## Mg2Pd3O8 in P6_3mc, #186, Au_Pd, 1 in 6
DFT (PBEsol) results
lattice constant a: 6.145 Å
lattice constant c: 9.005 Å
mean distance from the doped site to its 6 nearest neighbours: 2.113 Å
change in volume per atom: 1.332 %

## niobium monophosphide in P-6m2, #187
DFT (PBE) results
lattice constant a: 3.329 Å
lattice constant c: 3.338 Å
density: 6.419 g/cm³
mean distance to the nearest neighbour: 2.546 Å
shortest distance between two atoms: 2.546 Å
experimental value: NbP (α): density 6.4 g/cm³ (X-ray)

## Na3CuO2 in R-3c, #167, Zn_Cu, 1 in 4
DFT (PBE) results
lattice constant a: 6.887 Å
lattice constant c: 13.81 Å
mean distance from the doped site to its 2 nearest neighbours: 1.826 Å
change in volume per atom: 3.752 %

## Si9C in R3m
DFT (PBEsol) results
lattice constant a: 3.698 Å
lattice constant c: 45.76 Å